DFT results

r2SCAN+rVV10 + harmonic transition-state theory on rescaled r2SCAN geometries and vibrations run on orthorhombic IrSi (iridium monosilicide) (Pnma), interstitial He (Heᵢ) diffusion, He kicks out Si and occupies its site en route, parallel to [010], the direction of fastest transport (remark: not checked against measurements; the barrier within one plane is at rougher settings; one hop wasn't confirmed by a DFT saddle, so a barrier may be higher; most of the impurity would be trapped at vacancies, so a measured diffusivity would be lower) finished: log10 of the diffusion coefficient in m²/s at 100 °C = -20.1, log10 of the diffusion coefficient in m²/s at 400 °C = -13.7, log10 of the diffusion coefficient in m²/s at 800 °C = -10.7, activation energy for diffusion from the Arrhenius slope at 400 °C = 1.07 eV, log10 of the diffusion pre-exponential factor D0 (m²/s) at 400 °C = -5.7
RPBE + harmonic transition-state theory on rescaled r2SCAN geometries and vibrations run on one fluorine atom introduced into the amorphous Ru₃₇Ta₃₇N₂₆ structure, ensemble average over cells, tunneling effects ignored (remark: not checked against measurements; mostly host atoms move at a saddle, so the prefactor is poor; a most stable site has a host atom moved to another place, and a lower one may have been missed; for H in metallic glasses such barriers are mostly above the measured ones; a learned potential made the glass; may be off by several orders of magnitude) finished: log10 of the diffusion coefficient in m²/s at 25 °C = -52.3, log10 of the diffusion coefficient in m²/s at 100 °C = -43.1, log10 of the diffusion coefficient in m²/s at 400 °C = -26.9
RPBE + harmonic transition-state theory on rescaled r2SCAN geometries and vibrations run on an extra N atom in amorphous Ta75Si25, mean over cells, no tunneling (remark: not checked against measurements; the glass itself settled at a site, which makes this unsure; a most stable site has a host atom moved to another place, and a lower one may have been missed; for H in metallic glasses such barriers are mostly above the measured ones; a learned potential made the glass; may be off by several orders of magnitude) finished: log10 of the diffusion coefficient in m²/s at 25 °C = -46.1, log10 of the diffusion coefficient in m²/s at 100 °C = -38.2, log10 of the diffusion coefficient in m²/s at 400 °C = -24.0
PBEsol + harmonic transition-state theory on rescaled r2SCAN geometries and vibrations run on tetragonal WSi₂ (tungsten silicide) (I4/mmm), interstitial Cl (Clᵢ) diffusion, [001] direction, where diffusivity is lowest (remark: not checked against measurements; most of the impurity would be trapped at vacancies, so a measured diffusivity would be lower) finished: log10 of the diffusion coefficient in m²/s at 100 °C = -32.5, log10 of the diffusion coefficient in m²/s at 400 °C = -20.4, log10 of the diffusion coefficient in m²/s at 800 °C = -14.7, activation energy for diffusion from the Arrhenius slope at 400 °C = 2.01 eV, log10 of the diffusion pre-exponential factor D0 (m²/s) at 400 °C = -5.3
r2SCAN+rVV10 + harmonic transition-state theory on rescaled r2SCAN geometries and vibrations run on tetragonal NbAl₃ (niobium trialuminide) (I4/mmm), interstitial B (Bᵢ) diffusion, along the slowest axis, only weakly anisotropic (remark: not checked against measurements) finished: log10 of the diffusion coefficient in m²/s at 100 °C = -37.5, log10 of the diffusion coefficient in m²/s at 400 °C = -23.0, log10 of the diffusion coefficient in m²/s at 800 °C = -16.5, activation energy for diffusion from the Arrhenius slope at 400 °C = 2.41 eV, log10 of the diffusion pre-exponential factor D0 (m²/s) at 400 °C = -4.9
RPBE + harmonic transition-state theory on rescaled r2SCAN geometries and vibrations run on one chlorine atom introduced into the amorphous Ru₈₀P₂₀ structure, ensemble average over cells, tunneling effects ignored (remark: not checked against measurements; a most stable site has a host atom moved to another place, and a lower one may have been missed; mostly host atoms move at a saddle, so the prefactor is poor; a site's energy may be too low, if the glass itself settled; for H in metallic glasses such barriers are mostly above the measured ones; a learned potential made the glass; may be off by several orders of magnitude) finished: log10 of the diffusion coefficient in m²/s at 25 °C = -45.3, log10 of the diffusion coefficient in m²/s at 100 °C = -37.6, log10 of the diffusion coefficient in m²/s at 400 °C = -24.0
r2SCAN + harmonic transition-state theory run on orthorhombic MoN (molybdenum mononitride) (Pnma), interstitial C (Cᵢ) diffusion, C on the N site with that N atom displaced, slowest direction, along [100] (remark: not checked against measurements; a lower path may have been missed; most of the impurity would be trapped at vacancies, so a measured diffusivity would be lower; reaching this path from the most stable site may cost more) finished: log10 of the diffusion coefficient in m²/s at 100 °C = -56.2, log10 of the diffusion coefficient in m²/s at 400 °C = -33.9, log10 of the diffusion coefficient in m²/s at 800 °C = -23.6, activation energy for diffusion from the Arrhenius slope at 400 °C = 3.70 eV, log10 of the diffusion pre-exponential factor D0 (m²/s) at 400 °C = -6.2
PBEsol + harmonic transition-state theory on rescaled r2SCAN geometries and vibrations run on an extra Cl atom in amorphous Ta50N32O18, mean over cells, no tunneling (remark: not checked against measurements; a cell of the glass isn't fully settled; the settled glass's own saddles weren't calculated, which makes the barrier unsure; a most stable site has a host atom moved to another place, and a lower one may have been missed; an unconverged hop may be higher; leaves out a cell with no converged saddle; for H in metallic glasses such barriers are mostly above the measured ones; a learned potential made the glass; may be off by several orders of magnitude) finished: log10 of the diffusion coefficient in m²/s at 25 °C = -86.9, log10 of the diffusion coefficient in m²/s at 100 °C = -70.9, log10 of the diffusion coefficient in m²/s at 400 °C = -42.4